DFT results

Formula	Symmetry	Theory	Result
Ge2 Rh3 Sr1	Imma	r2SCAN meta-GGA	worst-axis ρ0λ 53.0 ×10⁻¹⁶ Ω m²
Ag1 F4 K1 Mg1	I4mm	r2SCAN meta-GGA	atomic volume 13.8 Å^3/atom
C12H21NO4	P1	r2SCAN+rVV10	mh* (17° from a*) 13 m_0; m* of holes at 15° from the c-axis 28 m_0
Y3RuGe2	Pnma	r2SCAN meta-GGA	ΔEf -0.81 eV atom⁻¹
Ce1 K3 S6 Y2	C2/m	r2SCAN+rVV10	energy above the convex hull 4 meV atom⁻¹; cohesive energy of the solid 5.04 eV atom⁻¹; ρ_calc 3.30 g/cc
La6SbAs3P2	C2/m	r2SCAN+rVV10	band center ε_3p − EF of occupied P states -1.68 eV
K3 Np1 Pu3 Te8	R-3m	r2SCAN+rVV10	me* 4.50 m_0
Ni2 Rh4 Zn1	C2/m	r2SCAN meta-GGA	mean Bader atomic volume of nickel 10.6 Å^3; mean Bader atomic volume of rhodium 14.7 Å^3; mean Bader atomic volume of zinc 10.4 Å^3